Computed values

(100) NaMg<sub>2</sub>AlS<sub>4</sub> surface (space group I-42m, No. 121), d<sub>slab</sub> = 9.0 Å; WC; IP: 5.68 eV
HfSn<sub>4</sub>S<sub>9</sub>Se (space group Cm, No. 8), 2D sheet, 2 ML; SG4; IP: 6.07 eV